First-principles data

Task: estimate the GGA-PBEsol result for Ir_2/α-MoO₃(010) (clean surface) (minimum-energy configuration found, non-reacted with the surface) (remark: the same calculation in r2SCAN+rVV10 missed its lab check).
Answer: energy per atom to break the cluster up completely into isolated adatoms on the surface 0.44 eV, E_(N−1) + E_1 − E_N (adsorbed clusters and isolated adatom) 0.87 eV, energy per metal atom referenced to the bulk phase of the metal 2.85 eV and binding energy per atom relative to free atoms (positive = bound) 5.52 eV

Q: What does r²SCAN+rVV10 give for polar orthorhombic (Pca21) Hf₀.₅Zr₀.₅O₂ with Ca on 3.12% of the cation sites and compensating vacancies on 1.56% of the O sites (0% biaxial strain relative to the polar phase's (001) plane, lowest-energy orientation for this phase, one Zr₁₆Hf₁₅CaO₆₃ SQS cell)?
A: The cell volume normalised by the number of cation sites is 33.68 Å^3 and the in-plane film stress, averaged over the two in-plane directions (tensile > 0) is 0.0 GPa.

Q: What does optB88-vdW//r²SCAN+rVV10 give for the reaction HfCp2Me2 → Hf(C5H5)2Me* + Me* (HfCp2Me2 = bis(cyclopentadienyl)dimethylhafnium) at a full inhibitor layer of butylphosphonic acid (bound by BuPO3H2 → PC4H10O3* + ½ H2; 5.4 per nm²), less one molecule per cell, on clean (110) surface of tungsten (1.48 nm² of surface per supercell) (remark: not checked against measurements; from a constrained structure, not a true saddle; the inhibitors move aside, over an unknown barrier; the reference layer relaxed to a lower form)?
A: The saddle-point energy relative to the isolated reactants is 5.52 eV and the TS energy on the inhibited surface relative to that on the uninhibited surface, each at its best site is 7.08 eV.

Q: What does transition-state theory on ωB97M-V//r²SCAN+rVV10 give for the reaction H* + H* → H2(g) (recombinative desorption) at two bonded surface atoms (Ga-H and N-H) on otherwise adsorbate-free Al₀.₅Ga₀.₅N(10-10) surface (slab model with a 1.27 nm² lateral cell) (remark: r2SCAN+rVV10 missed its lab check on barriers; one random arrangement of the alloy)?
A: The lg(k/s⁻¹) at 700 °C is 0.3, the lg(k/s⁻¹) at 900 °C is 2.5 and the lg(k/s⁻¹) at 1100 °C is 4.1.

Q: What does harmonic transition-state theory on RPBE//rev-vdW-DF2 give for (CH₃)₂NNH₂(ads) → CH₃N(CH₂)NH₂(ads) + H(ads) on the Cu(111) surface?
A: The log10 of the site-normalized backward rate constant in s⁻¹ at unit coverages, 300 °C is 10.7 and the log10 of the fraction of gas-phase collisions with the surface that lead to reaction at 300 °C is -15.4.

Q: What does optB88-vdW//rev-vdW-DF2 give for cyclo[CCCHCHCH]* → CCHCHCHC* on the Al/Sc-terminated (111) surface of Al₃Sc (remark: not checked against measurements)?
A: The reaction energy E_rxn, non-interacting separate adsorbates is 0.70 eV.

Task: estimate the r²SCAN on rescaled RPBE geometries result for interstitial C in Fe in Im-3m (ferromagnetic, under 1 bar each of CH4 and H2, if no compound forms) (remark: the same calculation in RPBE missed its lab check on heats of solution; this functional tends to overestimate metals' moments; beyond the dilute limit, so only a formal value).
Answer: log10 of the equilibrium concentration of dissolved C in atoms per host atom at 800 °C -0.8

Task: estimate the rev-vdW-DF2 result for the reaction CH2C(C)CH2* → CH2C(C)CH* + H* on Mo(111) (remark: this method missed its lab check).
Answer: E_TS − E_IS, with the adsorbed reactant as initial state 0.49 eV

Q: What does r²SCAN+rVV10 give for single Ni atom on freestanding 1H-MoSe₂ monolayer with one Se vacancy in the top Se layer (where the adatom comes to rest from above, 2D periodic sheet model with 80 atoms)?
A: The top filled electronic level, measured from the vacuum level on the side where the atom sits is -5.46 eV and the lowest unoccupied molecular orbital (LUMO) energy with respect to the vacuum on the atom's side of the sheet is -4.29 eV.

Q: What does r²SCAN+rVV10 give for the reaction Al(CH3)3(g) + H* → Al(CH3)2* + CH4(g) (exchange with a surface group; the two bonds swap partners) at a surface Si atom at a step's edge on hydrogen-terminated 4H-SiC (000-1) with bilayer-height steps (slab model with a 2.62 nm² lateral cell)?
A: The transition-state interatomic distance of the Al–Si bond made in the reaction is 2.75 Å, the transition-state interatomic distance of the C–H bond made in the reaction is 1.54 Å, the TS bond length of the Al–C bond that is cleaved is 2.14 Å, the TS bond length of the Si–H bond that is cleaved is 2.01 Å and the lower bound on the magnitude of the imaginary frequency at the transition state is 1263 cm^-1.

Task: estimate the ωB97M-V//PBE0-D3(BJ) result for the gas-phase reaction ScCp2(NEt2) → ScCp2 + NEt2 (remark: not checked against measurements; unsure, as CCSD(T) disagrees).
Answer: DH_298 (bond dissociation enthalpy) 303.0 kJ mol⁻¹, Δ_rG (298 K, 1 bar) 235 kJ mol⁻¹, Δ_rG (500 K, 1 bar) 191 kJ mol⁻¹ and Δ_rG (700 K, 1 bar) 149 kJ mol⁻¹

Task: estimate the r²SCAN-D4//ωB97X-D3(BJ) result for the gas-phase ion-pair formation e⁻ + Zr(OEt) → Zr⁺ + OEt⁻ + e⁻ (remark: not checked against measurements; an atom's spin-orbit lowering may be too small).
Answer: thermochemical threshold at 0 K 9.54 eV

Q: What does scalar-relativistic r²SCAN give for an isolated neutral As–Kr atom pair (most stable electronic state found within the spin-unrestricted approach)?
A: The mean-square total spin ⟨S²⟩ at a distance of 3.5 Å is 3.75 and the mean-square total spin ⟨S²⟩ at a distance of 3.75 Å is 3.75.

Task: estimate the RPBE on rescaled rev-vdW-DF2 geometries result for subsurface H_i in Ir(111) (H areal density 1.7 nm⁻², energetically preferred site in the top 2.15 Å of the solid) (remark: the same calculation in rev-vdW-DF2 missed its lab check on pure metals).
Answer: dissociative absorption energy of gaseous H₂ per H atom (negative for exothermic uptake) 1.22 eV and energy referenced to hydrogen adsorbed on the surface 1.58 eV

Q: What does PBE0-D3(BJ) give for the gas-phase reaction RhCp(cod) + H2 → RhH(cod) + CpH (cod: 1,5-cyclooctadiene) (remark: not checked against measurements; the saddle lies below the separated products; oxidative addition wasn't searched)?
A: The enthalpy of activation at 298 K (one step, relative to separated reactants) is 139.7 kJ mol⁻¹ and the activation entropy ΔS‡ at 298 K and 1 bar, elementary step, referenced to the isolated reactants is -120 J/(mol K).

Q: What does ωB97M-V//ωB97X-D3(BJ) give for anion dissociation (InFCl₂⁻ → InCl₂⁻ + F, gas phase) (remark: not checked against measurements)?
A: The dissociation energy at 0 K is 3.61 eV.

Q: What does r²SCAN + Boltzmann transport with a constant relaxation time give for PdBaSi₃ in I4mm (r2SCAN-relaxed structure) (remark: this method missed its lab check on Hall coefficients for a constant mean free path)?
A: The weak-field ordinary Hall coefficient at 295 K with the magnetic field along the a axis is 2.06 ×10⁻¹⁰ m³/C, the low-field ordinary Hall coefficient R_H at 295 K for B ∥ c is 2.89 ×10⁻¹⁰ m³/C and the orientation-averaged normal Hall coefficient at 295 K (low field, negative for n-type conduction) is 2.34 ×10⁻¹⁰ m³/C.

Task: estimate the rev-vdW-DF2 result for substitutional Ga at the Ta site 0.8 Å below the Si-terminated TaSi₂(10-12) surface (gallium relaxes away from the ideal site) (remark: this method missed its lab check on pure metals).
Answer: ΔE for host + GaH₃(g) → host with Ga in place of one Ta + 3/2 H₂(g) + Ta(s) 0.19 eV and ΔE_seg (this site minus the equivalent site at 4.2 Å depth) -2.20 eV

Q: What does transition-state theory on rev-vdW-DF2 with r²SCAN+rVV10's prefactor give for a single Co adatom on bare α-quartz SiO2(0001), closed by siloxane bridges (remark: the same calculation in r2SCAN+rVV10 missed its lab check on barriers; the search for paths was incomplete; a saddle lies slightly off the traced path)?
A: The site-to-site jump frequency per path along the second-easiest direction at 25 °C is 1.5e+11 s⁻¹.

Task: estimate the r²SCAN+rVV10 result for the reaction N-H* + Ru(tmm)(CO)3 → N-Ru(CO)3(tmm·H)* (Ru(tmm)(CO)3 = tricarbonyl(trimethylenemethane)ruthenium) on a-Si₃N₄ surface bearing 4.3 NH₂ groups and 4.3 NH groups per nm² (1.16 nm² of surface per supercell) (remark: this method missed its lab check on barriers; its edge-sharing tetrahedra may be unusually reactive; one patch of a glass that a learned potential made; the reference surface relaxed to a lower form; the saddle may be that of another motion; the slab has a lower form).
Answer: saddle-point energy relative to the isolated reactants 0.37 eV

Task: estimate the rev-vdW-DF2 result for Rh(CO)₂/RhAl(110) with mixed Al/Rh termination (remark: this method missed its lab check).
Answer: formation energy referenced to solid Rh and gas-phase CH₄, H₂O and H₂ 2.24 eV

Task: estimate the B2GP-PLYP-D3(BJ)//ωB97X-D3(BJ) result for Cl-atom loss on electron ionization of gaseous SnCl₂(CO) (products: SnCl(CO)⁺ + Cl + 2 e⁻) (remark: not checked against measurements).
Answer: thermochemical threshold at 0 K 10.72 eV

Q: What does PBE0-D3(BJ) give for the gas-phase reaction SiMe3(hfac) → SiMe3 + hfac (hfac: hexafluoroacetylacetonato) (remark: not checked against measurements)?
A: The DH_298 (bond dissociation enthalpy) is 427.6 kJ mol⁻¹ and the entropy change of the reaction at 298 K and 1 bar is 197 J/(mol K).

Task: estimate the r²SCAN + Landauer transport result for the bcc W(110) / FeB-type TiSi(010) junction (sequence from the lowest layer up, 9:2 near-coincidence of surface cells, strains within 2.5%, 4° rotation between one crystal's close-packed rows and the next's) (remark: this method missed its lab check on sharp joins of pure metals; an idealized interface; it has moments that may be an artifact).
Answer: ASR (area-specific resistance) 5.41 fΩ m², mean electron reflection probability for incidence from the lower W 84.3 %, R̄ for electrons incident from the upper TiSi 51.5 % and G/A (Landauer) 0.1255 ×10¹⁵ S/m²